stibnite Sb2S3 in Pnma, Re substituting for Sb (5-fold site), 1 in 16
functional: vdW-DF
remark: doubtful: it includes the strain energy of another functional's geometry
substitution energy: 1.60 eV

orthorhombic ZnNiMg4 in Fmmm, no. 69, Ga(Zn) center, 1 in every 4 substituted
functional: hybrid DFT (HSE06)
substitution energy: -0.28 eV

tetragonal gadolinium tetraboride in P4/mbm, no. 127, C(B) center (site 3 of 3), 1 in every 32 substituted
functional: PET-OMat-S (machine-learned potential)
substitution energy: 1.38 eV

tetragonal AlAu5Mg in P4/mmm, no. 123, In(Au) center (12-fold site), 1 in every 20 substituted
functional: hybrid DFT (HSE06)
substitution energy: 0.17 eV